Calculated properties

AM05 run on TaAlN2(11-20) surface (P3m1, no. 156), film 6.2 angstroms in thickness (remark: doubtful: it includes the strain energy of another functional's geometry) finished: γ_surf = 1.43 J m-2
N12-SX run on cadmium sulfide(11-20) surface (R3m, no. 160), film 8.2 angstroms in thickness (remark: doubtful: it includes the strain energy of another functional's geometry) finished: γ_surf = 0.35 J m-2